{"formula": "MoPt3Ni", "sg": "C2/c", "xc": "r2SCAN", "volume [Å³ per atom]": 14.4}
{"formula": "trigonal CMn2", "sg": "P-3m1", "xc": "r2SCAN", "density [g/cm³]": 6.482, "mean distance to the nearest neighbour [Å]": 1.985, "lattice constant a [Å]": 2.853, "lattice constant c [Å]": 4.430, "mean distance from the Mn site to its 3 nearest neighbours [Å]": 1.985}
{"formula": "BiNbO4", "sg": "C2/c", "xc": "TM", "remark": "doubtful: it includes the strain energy of another functional's geometry", "formation energy [eV per atom]": -2.23}
{"formula": "tetragonal C2HfNb", "sg": "P4/mmm", "xc": "r2SCAN", "volume [Å³ per atom]": 11.8}